First-principles data

When CdCN₂ [R3̄m, #166] is calculated with r²SCAN (remark: doubtful: differences from other cells or methods may come from unequal k-meshes, smearings or other settings; without LO-TO splitting), the ω_max(Γ) is 2074 1/cm. We ran HSE06 on AgPt₅ [C2/m, #12] (remark: without LO-TO splitting) and found that its ω_max(Γ) is 209 1/cm. When Pt₂CuAl [Fm3̄m, #225] is calculated with PBEsol (remark: without LO-TO splitting), the ω_max(Γ) is 281 1/cm. When B20 MnGe is calculated with HSE06 (remark: doubtful; without LO-TO splitting), the ω_max(Γ) is 212 1/cm. When Lu₃AlC [Pm3̄m, #221] (on the lattice of Y3AlC) is calculated with HSEsol (remark: without LO-TO splitting), the ω_max(Γ) is 371 1/cm. When ZrSe₅ [Cmcm, #63] (-1.6% uniaxial strain along [001]) is calculated with PET-OMAD-S+D3(BJ) (machine-learned potential) (remark: without LO-TO splitting), the ω_max(Γ) is 299 1/cm. We ran HSE12 on Ba₂HFCl₂ [P4̄m2, #115] (on the lattice of Sr2HFCl2) (remark: without LO-TO splitting) and found that its ω_max(Γ) is 967 1/cm. When CdPtSn2O6 [Cmmm] (+1.5% uniaxial strain along [001], other dimensions held) is calculated with r²SCAN (remark: without LO-TO splitting), the ω_max(Γ) is 716 1/cm. We ran SevenNet-0 (machine-learned potential) on Sr₂GeAl₇ [P4̄m2, #115] (remark: without LO-TO splitting) and found that its ω_max(Γ) is 312 1/cm. We ran MACE-MPA-0 (machine-learned potential) on Ba2SrS3 [Immm] (remark: without LO-TO splitting) and found that its ω_max(Γ) is 200 1/cm. We ran r2SCAN+D3(BJ) on ZrHf2S2Se4 [P3m1] (remark: without LO-TO splitting) and found that its ω_max(Γ) is 325 1/cm. When SrMgZn₂ [Amm2, #38] is calculated with MACE-MPA-0 (machine-learned potential) (remark: without LO-TO splitting), the ω_max(Γ) is 174 1/cm. We ran PBEsol on Ge₃Se₄O₂ [P1, #1] (+1.2% biaxial strain in the (010) plane) (remark: without LO-TO splitting) and found that its ω_max(Γ) is 748 1/cm. We ran HSE06 on HfVSi2O7 [C2] (remark: without LO-TO splitting) and found that its ω_max(Γ) is 1191 1/cm. When Sc₂RuNi [P4/mmm, #123] is calculated with BEEF-vdW (remark: without LO-TO splitting), the ω_max(Γ) is 305 1/cm. We ran rVV10 on PbBr₃ [C2/m, #12] (+1.12% shear strain between [100] and [010]) (remark: without LO-TO splitting) and found that its ω_max(Γ) is 207 1/cm. When rock-salt TiC (+1.5% uniaxial strain along [110], other dimensions held) is calculated with PBEsol (remark: without LO-TO splitting), the ω_max(Γ) is 539 1/cm. When Zn₂CuAl₃ [P3̄m1, #164] is calculated with MACE-MPA-0 (machine-learned potential) (remark: without LO-TO splitting), the ω_max(Γ) is 236 1/cm. When Si₇C [Amm2, #38] (+1.12% shear strain between [100] and [001]) is calculated with PBEsol (remark: without LO-TO splitting), the ω_max(Γ) is 627 1/cm. We ran r2SCAN+D3(BJ)-ATM on BaMgOS [P63mc] (on the lattice of BaCdOS) (remark: without LO-TO splitting) and found that its ω_max(Γ) is 631 1/cm. When YIr₂Zn [R3m, #160] (on the lattice of YCo2Zn) is calculated with PET-OMat-S (machine-learned potential) (remark: without LO-TO splitting), the ω_max(Γ) is 263 1/cm. We ran PBEsol on TiRuO₃ [R3̄, #148] (remark: without LO-TO splitting) and found that its ω_max(Γ) is 613 1/cm. We ran HSE06 on Y₂Ru₂Zn [Immm, #71] (+2.4% shear strain between [010] and [100]) (remark: without LO-TO splitting) and found that its ω_max(Γ) is 208 1/cm. When Lu₃GeSe₂ [Immm, #71] (on the lattice of Sc3GeSe2) is calculated with r²SCAN (remark: without LO-TO splitting), the ω_max(Γ) is 237 1/cm.